Calculated properties

fluorinated monoclinic HfO2(-111) with a surface F density of 18.3 × 10¹⁴ cm⁻², surface Hf atom (bonded to 5 F and 3 O; 2.0 Å below the adsorbate-free surface's top heavy atom) beside intact adsorbed acetylacetone (enol), areal coverage of 0.76 per square nanometer / HSE06 ΔSCF on r2SCAN+rVV10 geometries (remark: its lab check passed, but had no case like this; the surface is metastable, as it has a lower form; a bond of the surface opens; less sure for a transition metal in a compound) / XPS chemical shift of Hf 4f7/2 from the substrate component 0.95 eV